Simulation summary

Within DFT-HSE06, Au4InGa2(10-11) in R-3m, No. 166 (10.9 Å film) is found to have an electron work function of 4.4 eV.
Within WC, Nb3W4(10-11) in R-3m, No. 166 (7.7 Å film) is found to have an electron work function of 3.9 eV.
CeCu2Si2(100) in I4/mmm, No. 139 (4.0 Å film) was studied in r2SCAN+D4, where its electron work function equals 3.9 eV.
Within DFT-HSE06, YNi6Ge6(10-11) in P6/mmm, No. 191 (11.5 Å film) is found to have an electron work function of 4.8 eV.
A film, in (001) orientation, of ScAs (about 14 Å thick, with Y for the outermost Sc) was studied in r2SCAN+SOC, where its electron work function equals 3.9 eV.
Within DFT-HSE06, RhPt(101) in P4/nmm, No. 129 (10.2 Å film) is found to have an electron work function of 5.0 eV.
Within DFT-HSE06, VTa2NbC4(11-20) in R3m, No. 160 (6.2 Å film) is found to have an electron work function of 4.2 eV.
Within DFT-r2SCAN, a (001) film of Ta4Mo (about 8 Å thick ({100} on the underlying cubic axes), with Nb for the outermost Ta) is found to have an electron work function of 3.9 eV.
TiNb2Ru6Al3(001) in Immm, No. 71 (6.5 Å film) was studied in HSE12s, where its electron work function equals 4.5 eV.
Within rMS-RPBEl, the (100) surface of CoCrAs2 in Pmn21 (5.2 Å film) is found to have an electron work function of 4.3 eV.
Ni2B(010) in Pnma, No. 62 (9.6 Å film) was studied in DFT-r2SCAN, where its electron work function equals 4.9 eV.
A neutral Te vacancy (V_Te) (next to 1 Hf and 2 Ti) in a sheet of Hf2TiSe2Te4 (27-atom cell) was studied in DFT-PBEsol (remark: doubtful), where its electron work function equals 4.7 eV.
Nb5S4(101) in I4/m, No. 87 (9.3 Å film) was studied in r2SCAN+SOC, where its electron work function equals 3.7 eV.
Within r2SCAN+rVV10, ZrCoGe(010) in Pnma, No. 62 (7.8 Å film) is found to have an electron work function of 4.3 eV.
Co3B(100) in Pnma, No. 62 (12.7 Å film) was studied in r2SCAN+rVV10, where its electron work function equals 4.6 eV.
Within vdW-DF2, CaY2Te3(11-20) in P-3m1, No. 164 (6.5 Å film) is found to have an electron work function of 3.4 eV.
Within DFT-r2SCAN, PdNiCuIn2(11-20) in P3m1, No. 156 (6.4 Å film) is found to have an electron work function of 4.5 eV.
PdNi4(100) in I4/mmm, No. 139 (8.9 Å film) was studied in HISS (remark: doubtful), where its electron work function equals 4.3 eV.
Within r2SCAN+SOC, HfTaAu(100) in P4/nmm, No. 129 (6.9 Å film) is found to have an electron work function of 3.8 eV.
Within r2SCAN+SOC, ZrAg5(110) in P4/mmm, No. 123 (8.3 Å film) is found to have an electron work function of 4.0 eV.
Within rev-vdW-DF2, HfTi4N4(001) in I4/m, No. 87 (6.3 Å film) is found to have an electron work function of 3.0 eV.
Te(111) in Pm-3m, No. 221 (10.9 Å film) was studied in HSE12s+SOC, where its electron work function equals 5.6 eV. In experiments on Te (P3121), the work function is 4.73 eV (thermal work function).
Within vdW-DF-C09, Co2Ag2Cu(11-20) in R3m, No. 160 (8.0 Å film) is found to have an electron work function of 4.1 eV.
Ru4RhNi(11-20) in P3m1, No. 156 (4.0 Å film) was studied in HISS, where its electron work function equals 4.2 eV.
Within r2SCAN+SOC, Mg2Au3Bi(110) in P4/mmm, No. 123 (4.7 Å film) (remark: doubtful) is found to have an electron work function of 4.0 eV.
Within DFT-PBEsol, Ca2Zn3(100) in P4/mbm, No. 127 (10.6 Å film) is found to have an electron work function of 2.7 eV.
Hf3Rh2CuGaAl2(010) in Amm2, No. 38 (18.5 Å film) was studied in DFT-HSE06, where its electron work function equals 4.1 eV.
Within DFT-r2SCAN, a film, in (101) orientation, of Ta4PtNi (about 8 Å thick, with Cu for the outermost Ni) is found to have an electron work function of 4.5 eV.
Within DFT-PBEsol, ZrTiCoPd(110) in P4mm, No. 99 (6.3 Å film) is found to have an electron work function of 4.0 eV.
A film, in (110) orientation, of ordered W0.5Mo0.5Ge2 (about 9 Å thick, with Ti for the outermost Mo) was studied in HSE12, where its electron work function equals 4.0 eV.
YbCuAs2(100) in P4/nmm, No. 129 (3.9 Å film) was studied in BLYP, where its electron work function equals 4.0 eV.
AuAg4In(100) in Cmmm, No. 65 (6.1 Å film) was studied in DFT (LDA), where its electron work function equals 4.8 eV.